DFT results

According to r²SCAN+rVV10, amorphous B$_{20.4}$Al$_{14.3}$Si$_{8.7}$O$_{31.2}$N$_{25.5}$ (remark: a learned potential made the glass) has a harmonic heat capacity (100 K) of 0.235 J/(g K), a harmonic heat capacity (150 K) of 0.400 J/(g K), a harmonic heat capacity (200 K) of 0.552 J/(g K), a harmonic heat capacity (250 K) of 0.684 J/(g K), a harmonic heat capacity (300 K) of 0.798 J/(g K) and a harmonic heat capacity (400 K) of 0.973 J/(g K). At the r²SCAN+rVV10 level, amorphous Sn-Mg-O (cation ratio Sn:Mg = 76:24) (remark: a learned potential made the glass) shows a harmonic heat capacity (100 K) of 0.164 J/(g K), a harmonic heat capacity (150 K) of 0.253 J/(g K), a harmonic heat capacity (200 K) of 0.324 J/(g K), a harmonic heat capacity (250 K) of 0.377 J/(g K), a harmonic heat capacity (300 K) of 0.416 J/(g K) and a harmonic heat capacity (400 K) of 0.465 J/(g K). At the r²SCAN+rVV10 level, amorphous AsTe$_9$ (remark: a learned potential made the glass) shows a harmonic heat capacity (500 K) of 0.202 J/(g K) and a harmonic heat capacity (600 K) of 0.203 J/(g K). According to r²SCAN+rVV10, amorphous ITZO (Zn:Sn:In = 38:37:25) (remark: a learned potential made the glass) has a harmonic heat capacity (100 K) of 0.180 J/(g K), a harmonic heat capacity (150 K) of 0.261 J/(g K), a harmonic heat capacity (200 K) of 0.323 J/(g K), a harmonic heat capacity (250 K) of 0.368 J/(g K), a harmonic heat capacity (300 K) of 0.401 J/(g K) and a harmonic heat capacity (400 K) of 0.442 J/(g K).